DFT results

## GdCu$_2$Sn$_2$ (space group P4/nmm)
r²SCAN results
avg. Bader charge (Gd): 1.57 e
avg. Bader charge (Cu): -0.45 e
avg. Bader charge (Sn): -0.34 e

## Na$_4$EuGe$_2$S$_6$ (space group C2)
r²SCAN results
avg. Bader charge (Na): 0.87 e
avg. Bader charge (Eu): 1.53 e
avg. Bader charge (Ge): 1.07 e
avg. Bader charge (S): -1.19 e

## Cu$_2$AsS$_4$ (space group I$\bar{4}$2m)
r²SCAN results
avg. Bader charge (Cu): 0.62 e
avg. Bader charge (As): 1.09 e
avg. Bader charge (S): -0.58 e

## Ni3Au2In2 (space group R-3m)
r²SCAN results
avg. Bader charge (Ni): -0.09 e
avg. Bader charge (Au): -0.45 e
avg. Bader charge (In): 0.59 e

## PdPt4Cu4 (space group I4/mmm)
r²SCAN results
avg. Bader charge (Pd): 0.00 e
avg. Bader charge (Pt): -0.32 e
avg. Bader charge (Cu): 0.31 e

## Sr2Mg12Al7 (space group P-3)
r²SCAN results
avg. Bader charge (Sr): 1.17 e
avg. Bader charge (Mg): 1.35 e
avg. Bader charge (Al): -2.65 e

## Tb$_4$Co$_3$Ga$_{16}$ (space group P4/mmm)
r²SCAN results
avg. Bader charge (Tb): 1.39 e
avg. Bader charge (Co): -0.54 e
avg. Bader charge (Ga): -0.25 e

## CoMo$_2$Sb$_2$O$_{10}$ (space group C2/c)
r2SCAN+U results
avg. Bader charge (Co): 1.50 e
avg. Bader charge (Mo): 2.85 e
avg. Bader charge (Sb): 2.00 e
avg. Bader charge (O): -1.12 e

## La$_6$BiSe$_3$S$_2$ (space group C2/m)
r2SCAN+rVV10 results
avg. Bader charge (La): 1.54 e
avg. Bader charge (Bi): -1.58 e
avg. Bader charge (Se): -1.49 e
avg. Bader charge (S): -1.61 e

## YCrSe$_3$ (space group Pnma)
r²SCAN results
avg. Bader charge (Y): 1.97 e
avg. Bader charge (Cr): 1.25 e
avg. Bader charge (Se): -1.07 e

## Mo$_2$Ni$_3$Pt$_4$ (space group C2/m)
r²SCAN results
avg. Bader charge (Mo): 1.12 e
avg. Bader charge (Ni): 0.08 e
avg. Bader charge (Pt): -0.62 e

## V$_2$WCr (space group F$\bar{4}$3m)
r²SCAN results
avg. Bader charge (V): 0.57 e
avg. Bader charge (W): -1.03 e
avg. Bader charge (Cr): -0.10 e

## Mn$_3$B$_2$ (space group P4/mbm)
r²SCAN results
avg. Bader charge (Mn): 0.54 e
avg. Bader charge (B): -0.80 e

## Ba$_3$Ir$_4$Sn$_4$ (space group I$\bar{4}$3m)
r²SCAN results
avg. Bader charge (Ba): 1.22 e
avg. Bader charge (Ir): -1.06 e
avg. Bader charge (Sn): 0.14 e

## La$_3$Fe$_2$ (space group C2/m)
r²SCAN results
avg. Bader charge (La): 0.76 e
avg. Bader charge (Fe): -1.15 e

## Cu3Zn4 (space group P63/m)
r²SCAN results
avg. Bader charge (Cu): -0.14 e
avg. Bader charge (Zn): 0.11 e

## Cu2FeV3(PO4)6 (space group P1)
r2SCAN+U results
avg. Bader charge (Cu): 1.18 e
avg. Bader charge (Fe): 2.08 e
avg. Bader charge (V): 2.32 e
avg. Bader charge (P): 3.90 e
avg. Bader charge (O): -1.45 e

## Zr$_3$Ni$_2$ (space group P4/mbm)
r²SCAN results
avg. Bader charge (Zr): 1.07 e
avg. Bader charge (Ni): -1.61 e

## Rb$_2$PdTe$_2$ (space group Immm)
r2SCAN+rVV10 results
avg. Bader charge (Rb): 0.77 e
avg. Bader charge (Pd): -0.23 e
avg. Bader charge (Te): -0.65 e

## PtZnSn (space group Pnma)
r²SCAN results
avg. Bader charge (Pt): -1.29 e
avg. Bader charge (Zn): 0.53 e
avg. Bader charge (Sn): 0.76 e

## SrIrO3 (space group C2/c)
r²SCAN results
avg. Bader charge (Sr): 1.63 e
avg. Bader charge (Ir): 1.74 e
avg. Bader charge (O): -1.12 e

## Sc3Ni2IrSn3 (space group P-62m)
r²SCAN results
avg. Bader charge (Sc): 1.55 e
avg. Bader charge (Ni): -1.16 e
avg. Bader charge (Ir): -1.61 e
avg. Bader charge (Sn): -0.25 e

## KBi(CO$_3$)$_2$ (space group C2/c)
r²SCAN results
avg. Bader charge (K): 0.89 e
avg. Bader charge (Bi): 2.15 e
avg. Bader charge (C): 2.34 e
avg. Bader charge (O): -1.29 e

## Rb$_3$TiCl$_6$ (space group C2/c)
r2SCAN+U+rVV10 results
avg. Bader charge (Rb): 0.87 e
avg. Bader charge (Ti): 1.94 e
avg. Bader charge (Cl): -0.76 e

## Ba$_5$In$_9$ (space group Cmcm)
r²SCAN results
avg. Bader charge (Ba): 1.17 e
avg. Bader charge (In): -0.65 e

## Sr2Rh4ZnSb3 (space group P-4m2)
r²SCAN results
avg. Bader charge (Sr): 1.41 e
avg. Bader charge (Rh): -0.78 e
avg. Bader charge (Zn): 0.27 e
avg. Bader charge (Sb): 0.01 e

## NdAuAl (space group Pnma)
r²SCAN results
avg. Bader charge (Nd): 1.51 e
avg. Bader charge (Au): -2.52 e
avg. Bader charge (Al): 1.01 e

## BaCu$_8$As$_4$ (space group I4/m)
r²SCAN results
avg. Bader charge (Ba): 1.37 e
avg. Bader charge (Cu): 0.18 e
avg. Bader charge (As): -0.70 e

## Mn$_8$Ge$_2$B$_3$ (space group Pmmn)
r²SCAN results
avg. Bader charge (Mn): 0.54 e
avg. Bader charge (Ge): -0.83 e
avg. Bader charge (B): -0.88 e

## Y2Cu4ZnGe3 (space group P-4m2)
r²SCAN results
avg. Bader charge (Y): 1.73 e
avg. Bader charge (Cu): -0.38 e
avg. Bader charge (Zn): -0.01 e
avg. Bader charge (Ge): -0.65 e

## ThMgIr$_2$H$_6$ (space group R$\bar{3}$m)
r²SCAN results
avg. Bader charge (Th): 2.30 e
avg. Bader charge (Mg): 1.66 e
avg. Bader charge (Ir): -0.78 e
avg. Bader charge (H): -0.40 e

## Ba$_5$Mo$_2$N$_7$ (space group P$\bar{1}$)
r²SCAN results
avg. Bader charge (Ba): 1.42 e
avg. Bader charge (Mo): 1.93 e
avg. Bader charge (N): -1.56 e